Computed values

sulvanite copper niobium selenide / r2SCAN+rVV10 / net moment 0.00 μB per atom
SrFeSbO5 (Pbam) / r2SCAN, with HSE06's ε∞ / static permittivity 11.4
beta-gallium oxide / ensemble Monte Carlo (on r2SCAN's valleys corrected by HSE06) / mean velocity of electrons over their first 50 nm at 20 kV/cm 0.42 10⁷ cm/s / drift velocity of electrons at 20 kV/cm 0.474 10⁷ cm/s
GaNaGe2O6 pyroxene / HSE06 / energy of formation -1.83 eV per atom
hexagonal Ru3Sc5 (P63/mcm, No. 193) / r²SCAN / net moment 0.00 μB per atom
Li2Sn2S3 (C2/m) / r2SCAN+rVV10 / density 3.87 g/cm³ / energy above competing phases 45 meV/atom / cohesive energy 3.67 eV/atom
orthorhombic dicalcium silicide (Pnma, No. 62) / fully quasi-harmonic phonons in HSE06 (with r2SCAN's k-mesh correction) / mean linear thermal expansion at 300 K in the full quasi-harmonic approximation by HSE06 16.0 10⁻⁶/K
monoclinic MnSiO3 (manganese metasilicate) (P21/c, No. 14) / Boltzmann equation in r2SCAN+U / share of the lattice thermal conductivity that is tunnelling between modes at 300 K by the Boltzmann equation in r2SCAN+U 18.00 % / mean width of the phonons, as a share of their frequency, at 300 K by the Boltzmann equation in r2SCAN+U 2.40 %